Calculated properties

Task: estimate the PBE result for Si2CN4 [Aea2].
Answer: calculated electronic band gap 4.4 eV

Task: estimate the r2SCAN result for SnGeSeTe [R3m].
Answer: calculated electronic band gap 0.6 eV

In the lab, ZnO (hexagonal) shows a band gap of 3.2 eV (300 K, direct).
Task: estimate the HSE06@PBE result for ZnO [P6_3mc, #186].
Answer: calculated electronic band gap 2.4 eV

Q: What does PBE give for HfZrTi2O8 [C222] (+3.6% uniaxial strain along [001])?
A: The calculated electronic band gap is 2.2 eV.